[SevenNet-l3i5 (machine-learned potential)] LaV₆Sn₆ intermetallic (P6/mmm), (101̄1) slab, 8.4 Å thick layer: surface energy σ = 1.18 J/m²
[r2SCAN+rVV10] NiAs-type barium oxide(112̄0), 11.2 Å thick layer: surface energy σ = 0.82 J/m²
[LDA] cotunnite-type manganese(II) fluoride(001), 10.3 Å thick layer (remark: not the ground state; doubtful: it includes the strain energy of another functional's geometry): surface energy σ = 0.90 J/m²
[r2SCAN] PtCu₆ intermetallic (R3̄), (112̄0) slab, 10.2 Å thick layer: surface energy σ = 1.77 J/m²
[LDA] Heusler AlCo₂Ti(110), 6.1 Å thick layer (remark: doubtful: it includes the strain energy of another functional's geometry): surface energy σ = 2.60 J/m²
[PBEsol] tin monoxide(010) (P2₁2₁2₁), 10.9 Å thick layer: surface energy σ = 0.54 J/m²
[r2SCAN+D4] ordered Hg₀.₆Zn₀.₄Te(100) (Imm2), 8.9 Å thick layer (remark: doubtful: it includes the strain energy of another functional's geometry): surface energy σ = 0.28 J/m²
[r2SCAN+rVV10] ordered Mg₀.₅Hg₀.₅I(112̄0) (R3̄m), 12.3 Å thick layer (remark: doubtful: it includes the strain energy of another functional's geometry): surface energy σ = 0.15 J/m²
[SevenNet-l3i5 (machine-learned potential)] YbCuSb (ytterbium copper antimonide) (P6₃mc), (112̄0) slab, 6.7 Å thick layer: surface energy σ = 0.77 J/m²
[mBEEF] NiAu₄ intermetallic (I4/m), (110) slab, 4.5 Å thick layer (remark: doubtful: it includes the strain energy of another functional's geometry): surface energy σ = 1.00 J/m²
[HSE06] LiGaSi2O6 (C2/c), (001) surface, 7.4 Å film: surface energy σ = 1.43 J/m²
[optB86b-vdW] NbCo₄Al₅ intermetallic (P4/mmm), (110) slab, 8.0 Å thick layer (remark: doubtful: it includes the strain energy of another functional's geometry): surface energy σ = 2.36 J/m²
[PET-OMat-S (machine-learned potential)] AlInPSb(010) (Cc), 4.2 Å thick layer: surface energy σ = 0.42 J/m²
[BEEF-vdW] La3Au2Si4 (C2/m), (010) surface, 4.2 Å film (remark: doubtful: it includes the strain energy of another functional's geometry): surface energy σ = 1.12 J/m²
[r2SCAN] AsCa₂MgSb(100) (Cmc2₁), 6.6 Å thick layer: surface energy σ = 0.93 J/m²
[HSE06] TiIr₂In intermetallic (P4/mmm), (110) slab, 6.3 Å thick layer (remark: doubtful: it includes the strain energy of another functional's geometry): surface energy σ = 2.13 J/m²